Computed values

1. α-quartz SiO$_{2}$ (P3$_{2}$21), carbon-sodium pair (C$_\text{O}$–Na$_\text{i}$): DFT (r2SCAN) (remark: C_O–Na_i(+3) may not be converged; C_O–Na_i(+2) may not be converged; the host may rearrange around C_O–Na_i(+3)) triple donor level (3+/2+) above E$_{v}$ -0.03 eV
2. HfZrO4, He migration by the interstitial mechanism, ordered ferroelectric, charge 0: CCSD(T) embedded in RPA+ (remark: this method missed its lab check) hopping barrier within the (0 1 0) plane 1.40 eV
3. CdZn$_{7}$Se$_{8}$ (F$\bar{4}$3m), neutral zinc vacancy defect, 24g (0.0, 0.25, 0.25), zinc-rich growth: DFT (r2SCAN) energy of formation 3.70 eV
4. Ca$_{4}$(CN$_{2}$)N$_{2}$ (Pnma), substitutional oxygen impurity at the nitrogen site, 4c site (0.5, 0.25, 0.62), most favorable growth conditions for this defect: r²SCAN with HSE06 band edges formation energy ΔE$_{f}$ with the Fermi level at the center of the bandgap 0.02 eV
5. Cu$_{3}$VTe$_{3}$S (R3m), (11$\bar{2}$0) face, outermost layer Te (out of CuTe), subsurface Cu (out of CuTe) and CuVTeS: DFT (r2SCAN) Δz of surface Te (positive away from the slab center) 0.01 Å
6. MgZnSi$_{2}$P$_{4}$ (I$\bar{4}$), (001) face, outermost layer half a plane of MgSi, subsurface 2 P, from the bulk band edges: DFT (r2SCAN) electron affinity χ 3.15 eV
7. Ag$_{2}$SO$_{3}$ (P2$_{1}$/c), substitutional nitrogen impurity at the oxygen site, at (0.16, 0.62, 0.13), Wyckoff 4e, for the growth condition that minimizes the defect's E$_{f}$: r²SCAN with HSE06 band edges formation energy ΔE$_{f}$ with the Fermi level at the center of the bandgap 2.54 eV
8. SrSi$_{7}$N$_{10}$ (Pc), electron trapped by its own lattice distortion: DFT (r2SCAN) (remark: the carrier may be free) trapping energy 0.70 eV, level position below the CBM 2.73 eV, lattice distortion energy 2.03 eV